DFT results

With DFT-PBEsol, we obtain for TiTaAl₂ [Pmmm] a shear sound speed (polycrystalline) of 3.119 km/s and a Θ_D (elastic) of 410.5 K.
Calculations on W₃RuN₄ [P3m1] with PET-OMat-S (machine-learned potential) (remark: without LO-TO splitting) yield a highest optical phonon frequency at Γ of 706 cm⁻¹.
Calculations on Ca₂MgPAs [Cmc2₁] with hybrid DFT (HSE06) yield a theoretical minimum direct energy gap of 2.269 eV.
Calculations on BeAu₂GeO₄ [I-4] with DFT-PBEsol yield an average volume per atom of 11.9 Å³ per atom.
Calculations on Ta₂AgAl₅ [P4/mmm] with EAM (force field) yield a lowest Γ-point phonon frequency excluding acoustic modes (imaginary reported as negative) of 60.86 cm⁻¹.
Calculations on KCaI₃ [R-3] with hybrid DFT (HSE06) yield a mass per unit volume of 3.312 g/cm^3, an average distance from each atom to its closest neighbor of 3.220 Å, a lattice parameter along the a axis of 8.237 Å, a c lattice constant of 23.54 Å and an average distance d_avg from I to the 4 nearest atoms of 3.362 Å. In the lab, KCaI3 (Cmcm) shows a density of 3.81 g/cm³.
With DFT (r2SCAN), we obtain for rhombohedral double perovskite La₂MnNiO₆ an E_f of -2.84 eV/atom.
Calculations on In₂Bi₃SbTe₂ [P1] with PET-OMat-S (machine-learned potential) yield a shear sound speed (polycrystalline) of 1.296 km/s and a Θ_D (elastic) of 132.0 K.